DFT results

When Zn$_3$Hg$_2$Se$_2$Te$_3$ (#44) is calculated with HSE06 (remark: doubtful: it includes the strain energy of another functional's geometry), the energy of mixing from Zn5Se2Te3 and Hg5Se2Te3 in the Imm2 structure is 6.684 meV/atom.
When YScAg$_4$ (#123) is calculated with r2SCAN+SOC, the density of states within about 0.4 eV of the Fermi level is 0.402 states/eV per atom.
When a $\mathrm{Sb_{As}}$ center (site 2 of 2) in Y$_8$GeAs$_4$S$_3$ (#166) (1 in every 8 substituted) is calculated with r2SCAN, the substitution energy is 1.33 eV.
We ran r2SCAN on ScRh$_6$Ga$_5$ (010) (#65) (19.2 Å thick film) and found that its density of states within about 0.2 eV of the Fermi level is 0.322 states/eV per atom.
We ran r2SCAN on the (010) surface of SrZn2Al5 (Immm) (7.3 Å film) (remark: doubtful) and found that its density of states within about 0.2 eV of the Fermi level is 0.469 states/eV per atom.
When ZrTa$_2$C$_3$ (010) (#15) (14.3 Å thick film) is calculated with HSE06 (remark: doubtful: it includes the strain energy of another functional's geometry), the surface energy is 3.39 J/m2.
When Mo substituting for Hf in AlB2-type HfB2 (P6/mmm) (1 in 8) is calculated with SevenNet-l3i5 (machine-learned potential), the substitution energy is 1.80 eV.
We ran LDA on a $\mathrm{Ca_{Bi}}^{×}$ center in Ca$_5$Bi$_3$ (#193) (32-atom cell, Ca-rich growth conditions) (remark: doubtful: it includes the strain energy of another functional's geometry) and found that its defect formation energy is 0.91 eV.
When CoPS (P21/c) is calculated with PET-OMat-S (machine-learned potential), the energy of formation is -0.57 eV/atom.
We ran HSE06+D3(BJ) on a sheet of MoReS$_4$ (#12) (2 ML) and found that its work function is 6.12 eV.
We ran PBEsol on a $\mathrm{Ru_{Fe}}$ center (next to 6 Fe and 2 Mn) in MnFe$_4$Co$_2$ (#42) (12.5% Ru doping) and found that its lattice constant a is 2.790 Å, its lattice constant b is 4.003 Å, its lattice constant c is 27.88 Å, its mean distance from the doped site to its 8 nearest neighbours is 2.478 Å and its change in volume per atom is 2.676 %.
When BeAg2SnS4(100) (No. 121) (7.9 Å thick film) is calculated with HSE06, the ionization energy is 5.84 eV.
When Cu2NiGeO5 (C2/m) is calculated with r2SCAN, the density is 5.340 g/cm³, the mean distance to the nearest neighbour is 1.834 Å, the lattice constant a is 9.543 Å, the lattice constant b is 6.283 Å, the lattice constant c is 7.993 Å and the β of the conventional cell is 118.5 °.
We ran HSEsol on a $\mathrm{Al_{Ga}}$ center (12-fold site) in AgGa$_6$ (#123) (1 in every 24 substituted) and found that its density of states within about 0.4 eV of the Fermi level is 0.308 states/eV per atom.
We ran PBEsol on W$_5$Ir$_4$Ni (#123) and found that its energy of formation is -0.22 eV/atom.
When BaCaCdAsBi (110) (#36) (8.9 Å thick film) is calculated with HSE06, the calculated smallest direct gap is 1.187 eV.